First-principles data

Formula	Space group	Theory	Remark	Magnetic moment per atom [μ_B/atom]
Na6Li2Ti7O18	C2221	r²SCAN	-	0.00
CaYOF3	R3m	r²SCAN	-	0.00
NaC3	P63/mmc	r2SCAN+rVV10	-	0.00
LaIr3Al2	P6/mmm	r²SCAN	-	0.00
Sr2ZnF6	P21/c	PBEsol	-	0.00
Pd9P	Cm	r²SCAN	-	0.00
double perovskite Sr2MnTeO6	P21/c	r2SCAN+U	-	0.00
DyMgSi	Pnma	r²SCAN	4f moments left out; the magnetic order is undecided	0.11
ScSF	I4/m	r²SCAN	-	0.00
CaRhSi	P21/c	r²SCAN	-	0.00
ZrIrB4	Cmmm	r²SCAN	-	0.00
La2Si	I4/mcm	PBE	-	0.33